Computed values

- ordered Ta$_{0.5}$Nb$_{0.5}$C (space group R-3m), (10-14)-oriented surface: DFT (r2SCAN) E$_{vac}$ − E$_{F}$ 3.62 eV
- Ag2HgGeS4 (space group Pc): r²SCAN+rVV10, harmonic r2SCAN frequency of the softest cell-doubling mode (imaginary shown as negative) 16 cm⁻¹, highest zone-centre mode frequency from r²SCAN, neglecting LO–TO splitting 386 cm⁻¹, r2SCAN wavenumber of the lowest Γ-point optical phonon (negative when imaginary) 20 cm⁻¹, ⟨ω$_{ph}$⟩ (r2SCAN) 176 cm⁻¹, r2SCAN zero-point vibrational energy 32.7 meV per atom, ω$_{upper}$/ω$_{lower}$ of the lowest phonon gap (r2SCAN, 1 if none) 1.2
- MnO$_{3}$Se (space group Pnma): Boltzmann equation in r²SCAN+U (remark: without scattering by spins) κ$_{L}$,max/κ$_{L}$,min at 300 K from the r²SCAN+U phonon BTE 1.06, smallest principal value of the lattice thermal conductivity tensor at 300 K from the Boltzmann transport equation with r²SCAN+U 3.46 W/(m·K), isotropically averaged lattice contribution to the thermal conductivity at 300 K (DFT+U, r2SCAN functional) 3.57 W/(m·K)
- Pt$_{7}$Au$_{2}$ intermetallic (space group P-31m), neutral missing gold atom: r²SCAN+rVV10 neutral vacancy formation energy E$_{f}$ for the highest-electronegativity element 0.72 eV, vacancy-induced change in total magnetic moment 0.00 μB
- calcium indium antimonide Ca$_{5}$In$_{2}$Sb$_{6}$ (space group Pbam): strained cells' levels (r²SCAN, without spin-orbit coupling) conduction-band deformation potential 2.0 eV
- BaBi$_{3}$ intermetallic (space group Pm-3m): r²SCAN+rVV10 formation energy from the elements -0.56 eV atom⁻¹
- BaGa$_{2}$GeS$_{6}$ (space group P1): r²SCAN+rVV10 total magnetic moment per atom 0.00 Bohr magnetons per atom
- LiN$_{2}$P (space group I-42d): hybrid DFT (HSE06) total magnetic moment per atom 0.00 Bohr magnetons per atom
- calcium nickel manganese oxide Ca$_{3}$NiMnO$_{6}$ (space group R-3c), (12-32)-oriented surface: DFT (r2SCAN) surface energy per unit area 1.36 J/m2
- Ga2GeSe (space group I-42d): DFT (r2SCAN) ε$_{elec}$ from r2SCAN 12.28
- Ba2N (space group R-3m): rev-vdW-DF2 total magnetic moment per atom 0.00 Bohr magnetons per atom
- scandium gallium oxide ScGaO$_{3}$ (space group C2/m), temperature: 300: Boltzmann equation in r²SCAN average lattice thermal conductivity at 300 K (r2SCAN) 22.08 W/(m·K), lowest directional κ$_{L}$ at 300 K (r2SCAN, phonon BTE) 15.75 W/(m·K), anisotropy factor κ$_{lat}$(max)/κ$_{lat}$(min) at T = 300 K from the BTE with the r2SCAN meta-GGA 2.06, average relative linewidth ⟨Γ/ω⟩ at 300 K from the r2SCAN phonon Boltzmann equation 1.00 %, relative coherence contribution to the lattice thermal conductivity at 300 K (BTE, r2SCAN) 1.32 %